r²SCAN, Reuss's bound at 300 K predicts that CoAl₃O₆ in R32 has a Reuss bulk modulus KR at 300 K (r2SCAN) of 251.6 GPa.

r²SCAN, Reuss's bound at 300 K gives Sc₂BiTe in P6₃/mmc a Reuss bulk modulus KR at 300 K (r2SCAN) of 62.0 GPa.

r²SCAN+rVV10, Reuss's bound at 300 K gives Pd₃Hg₅Te in P-4m2 a Reuss bulk modulus KR at 300 K (r2SCAN) of 80.0 GPa.

r²SCAN, Reuss's bound at 300 K gives LuZrO₃F in P2₁ a Reuss bulk modulus KR at 300 K (r2SCAN) of 175.3 GPa.

r²SCAN, Reuss's bound at 300 K predicts that NiTh₄N₄ in I4/mmm has a Reuss bulk modulus KR at 300 K (r2SCAN) of 167.4 GPa.

r²SCAN, Reuss's bound at 300 K gives BeWN₂ in R3m a Reuss bulk modulus KR at 300 K (r2SCAN) of 296.6 GPa.

r²SCAN, Reuss's bound at 300 K gives Ba2OsO3N in Cmcm a Reuss bulk modulus KR at 300 K (r2SCAN) of 117.6 GPa.

r²SCAN+rVV10, Reuss's bound at 300 K predicts that CsCuTe₄ in P2₁2₁2₁ has a Reuss bulk modulus KR at 300 K (r2SCAN) of 14.7 GPa.

r²SCAN, Reuss's bound at 300 K predicts that Lu₃InC in Pm-3m has a Reuss bulk modulus KR at 300 K (r2SCAN) of 90.9 GPa.

r²SCAN, Reuss's bound at 300 K predicts that K₂Sn₂Se₃ in P2₁3 has a Reuss bulk modulus KR at 300 K (r2SCAN) of 17.0 GPa.

r²SCAN, Reuss's bound at 300 K gives RbRaAs in F-43m a Reuss bulk modulus KR at 300 K (r2SCAN) of 19.8 GPa.